Calculated properties

PBE0 gives the calcium lanthanum tantalum oxide Ca₂LaTaO₆ (No. 148) (+1.6% biaxial strain in the (0001) plane) a calculated direct band gap of 5.943 eV.

DFT-PBEsol gives BaCu4P2 (Cmmm) a lowest zone-centre optic mode frequency (negative when imaginary) of 72.38 cm-1.

r2SCAN+SOC predicts that the tin germanide SnGe₂ (No. 164) (+0.5% biaxial strain in the (0001) plane) has an electronic density of states near the Fermi level (within about 0.2 eV) of 0.033 states/eV per atom, an elastic strain energy of 0.562 meV per atom and a half-trace of the in-plane stress tensor (compression negative) of 0.671 GPa.

DFT (r2SCAN) gives Rb₂NbSeBrCl₄ (No. 107) a one-third of the trace of the high-frequency dielectric tensor of 3.415 and a n_∞ (orientational average) of 1.848.

r2SCAN+rVV10 gives the Nb-Fe compound Nb₅Fe (No. 123) an electronic density of states near the Fermi level (within about 0.4 eV) of 0.991 states/eV per atom, a spin polarization P close to the Fermi level of 7.25 % and a max. atomic spin moment m_s of 2.016 μB.

DFT-PBEsol predicts that the barium calcium telluride Ba₂CaTe₃ (No. 164) has a B_0 of 35 GPa.

DFT (r2SCAN) gives aluminium arsenide (+1.5% biaxial strain in the (001) plane, other dimensions held) an elastic strain energy of 5.373 meV per atom and a half-trace of the in-plane stress tensor (compression negative) of 2.444 GPa.

HSE12s gives CoCN2 (P63/mmc) (remark: doubtful: a missing or small moment may come from starting with too little spin, or none) a calculated bandgap of 0.00 eV.

DFT (r2SCAN) gives ordered Mg₀.₆₂₅Hg₀.₃₇₅S (No. 156) a density ρ of 4.249 g/cm³, a mean nearest-neighbor separation of 2.480 angstrom, an a of 4.090 angstrom, a lattice parameter c of 26.43 angstrom and an average of the 4 shortest interatomic distances from the Mg site of 2.467 angstrom.

SevenNet-l3i5 (machine-learned potential) predicts that Cd₂Zn₄SOTe₄ (No. 5) has a Hill-averaged shear modulus G_H of 15.87 GPa, an isotropic Young's modulus in the Voigt–Reuss–Hill (VRH) scheme of 42.94 GPa, a maximum zone-centre vibrational frequency of the computational cell of 369.3 cm-1, an energy relative to the composition-weighted average of CdZn₂STe₂ and CdZn₂OTe₂ in their Imm2 forms of -3.284 meV per atom, an isotropic Poisson ratio (VRH) of 0.353 and a longitudinal wave velocity of the polycrystalline aggregate of 3.563 km s⁻¹.

DFT (LDA) gives Si₃GeSn₂ (No. 119) (+2% biaxial strain in the (001) plane) an elastic strain energy of 6.997 meV per atom and a half-trace of the in-plane stress tensor (compression negative) of 2.149 GPa.

hybrid DFT (HSE06) predicts that Zn₃CdBi₂P₂N₈ (No. 1) has a mean atomic volume of 12.8 Å3/atom.